DFT results

When NTa₂ (space group P-31m) is calculated with r²SCAN, the average imaginary part of the interband relative permittivity (800–2500 nm) is 21.
When CoSi₃Y (space group Cmmm) is calculated with r²SCAN, the average imaginary part of the interband relative permittivity (800–2500 nm) is 21.
We ran r²SCAN on Pd₃Pt₄Zr₂ (space group C2/m) and found that its average imaginary part of the interband relative permittivity (800–2500 nm) is 40.
When AsLaRh₃ (space group I4mm) is calculated with r²SCAN, the average imaginary part of the interband relative permittivity (800–2500 nm) is 43.